Simulation summary

PBE0-D3(BJ)//ωB97X-D3(BJ) run on gas-phase ion-pair formation e⁻ + BH(tBu)2 → B(tBu)2⁺ + H⁻ + e⁻ (remark: not checked against measurements) finished: reaction threshold energy from thermochemistry at 0 K = 9.11 eV
ωB97M-V//ωB97X-D3(BJ) run on the gas-phase ion-pair formation e⁻ + SnF(hmds) → SnF⁻ + hmds⁺ (rearranged) + e⁻, hmds: bis(trimethylsilyl)amido (remark: not checked against measurements) finished: reaction threshold energy from thermochemistry at 0 K = 8.08 eV
PBE0-D3(BJ)//ωB97X-D3(BJ) run on the gas-phase dissociative electron attachment e⁻ + V(NtBu)I3 → VI3 + NtBu⁻ (remark: not checked against measurements; the double hybrid and the other functionals disagree) finished: reaction threshold energy from thermochemistry at 0 K = 3.60 eV
r2SCAN-D4//ωB97X-D3(BJ) run on the gas-phase dissociative electron attachment e⁻ + YCl2(OSiMe3) → YCl2⁻ + OSiMe3 (remark: not checked against measurements) finished: reaction threshold energy from thermochemistry at 0 K = 4.45 eV
r2SCAN-D4//ωB97X-D3(BJ) run on gas-phase dissociative ionization e⁻ + CoCp(CO)(py) → Co(CO)(py)⁺ + Cp + 2 e⁻, py: pyridine (remark: not checked against measurements; the double hybrid and the other functionals disagree; a ground state's spin is unsure) finished: reaction threshold energy from thermochemistry at 0 K = 8.57 eV
B2GP-PLYP-D3(BJ)//ωB97X-D3(BJ) run on gas-phase dissociative electron attachment e⁻ + Hf(NMe2)3(OAc) → Hf(NMe2)3 + OAc⁻ (remark: not checked against measurements) finished: reaction threshold energy from thermochemistry at 0 K = 2.79 eV
ωB97M-V//ωB97X-D3(BJ) run on the gas-phase ion-pair formation e⁻ + Te(tBu)Cl → TeCl⁻ + tBu⁺ + e⁻ (remark: not checked against measurements) finished: reaction threshold energy from thermochemistry at 0 K = 6.36 eV
B2GP-PLYP-D3(BJ)//ωB97X-D3(BJ) run on gas-phase dissociative electron attachment e⁻ + Pt(OH)(dmap) → Pt(OH) + dmap⁻, dmap: 1-dimethylamino-2-propoxo (remark: not checked against measurements) finished: reaction threshold energy from thermochemistry at 0 K = 2.50 eV
CCSD(T)//ωB97X-D3(BJ) run on gas-phase dissociative ionization e⁻ + GeMe3(O2CH) → GeMe2(O2CH)⁺ + CH3 + 2 e⁻ (remark: not checked against measurements) finished: reaction threshold energy from thermochemistry at 0 K = 9.58 eV
r2SCAN-D4//ωB97X-D3(BJ) run on gas-phase dissociative ionization e⁻ + BMe2(tBu) → BMe2⁺ + tBu + 2 e⁻ (remark: not checked against measurements) finished: reaction threshold energy from thermochemistry at 0 K = 9.64 eV
ωB97M-V//ωB97X-D3(BJ) run on the gas-phase dissociative ionization e⁻ + YCl2(OtBu) → YCl(OtBu)⁺ + Cl + 2 e⁻ (remark: not checked against measurements) finished: reaction threshold energy from thermochemistry at 0 K = 11.18 eV
B2GP-PLYP-D3(BJ)//ωB97X-D3(BJ) run on gas-phase ion-pair formation e⁻ + MnCp(CO)(PH3) → Mn(CO)(PH3)⁺ + Cp⁻ + e⁻ (remark: not checked against measurements; a ground state's spin is unsure; spin-contaminated) finished: reaction threshold energy from thermochemistry at 0 K = 7.32 eV
ωB97M-V//ωB97X-D3(BJ) run on gas-phase dissociative ionization e⁻ + Y(vinyl)3 → Y(vinyl)2 + C2H3⁺ + 2 e⁻ (remark: not checked against measurements) finished: reaction threshold energy from thermochemistry at 0 K = 12.05 eV
PBE0-D3(BJ)//ωB97X-D3(BJ) run on gas-phase dissociative ionization e⁻ + MgH(NMe2) → MgH + NMe2⁺ (rearranged) + 2 e⁻ (remark: not checked against measurements) finished: reaction threshold energy from thermochemistry at 0 K = 8.58 eV
PBE0-D3(BJ)//ωB97X-D3(BJ) run on gas-phase electron-impact dissociative ionization of LaCl₃·THF to LaCl₃⁺ + neutral THF, with 2 electrons outgoing, thf: tetrahydrofuran (remark: not checked against measurements) finished: reaction threshold energy from thermochemistry at 0 K = 11.27 eV
r2SCAN-D4//ωB97X-D3(BJ) run on gas-phase ion-pair formation e⁻ + TeH(NEt2) → Te(NEt2)⁺ + H⁻ + e⁻ (remark: not checked against measurements; a ground state's spin is unsure) finished: reaction threshold energy from thermochemistry at 0 K = 8.92 eV